First-principles data

[PBEsol+D3(BJ)] KLiCu2Br4 [I222]: harmonic mean of the directional hole effective masses = 1.245 m0
[r2SCAN] tetragonal HgCdTl4Si2Te8 [#111]: harmonic mean of the directional hole effective masses = 0.606 m0, alloy formation enthalpy from the I-42m parent compounds Tl2HgSiTe4 and Tl2CdSiTe4 = 0.082 meV atom⁻¹
[r2SCAN] monoclinic Cu2I4BrCl [#6]: harmonic mean of the directional hole effective masses = 1.550 m0, modulus of rigidity (Hill average) = 9.36 GPa, VRH Young's modulus = 23.94 GPa, alloy formation enthalpy from the P21/m parent compounds CuI2Br and CuI2Cl = 1.877 meV atom⁻¹, ν (Hill average) = 0.278, longitudinal wave velocity of the polycrystalline aggregate = 2.491 km s⁻¹
[HSE06] trigonal MgCa2BaSi2O8 [#147] (remark: doubtful): harmonic mean of the directional hole effective masses = 3.505 m0
[TM] SrAs2S6 [P-31m] (remark: doubtful): harmonic mean of the directional hole effective masses = 0.656 m0
[rVV10] Cu2SnCl6 [R-3], sheet, 1 layer: harmonic mean of the directional hole effective masses = 2.009 m0
[LDA] monoclinic Sn2HfS6 [#12]: harmonic mean of the directional hole effective masses = 0.595 m0
[r2SCAN] Ga4AlPSb4 [Imm2]: harmonic mean of the directional hole effective masses = 0.102 m0
[PBEsol] orthorhombic ZnCdMgS3 [#44]: harmonic mean of the directional hole effective masses = 0.463 m0
[PBEsol+D3(BJ)] tetragonal Ca2RbCsAs2 [#99]: harmonic mean of the directional hole effective masses = 0.733 m0
[r2SCAN] rhombohedral V3PO7 [#160] (remark: doubtful): harmonic mean of the directional hole effective masses = 4.091 m0
[PBEsol] trigonal WSnZnO6 [#163] (remark: doubtful): harmonic mean of the directional hole effective masses = 2.955 m0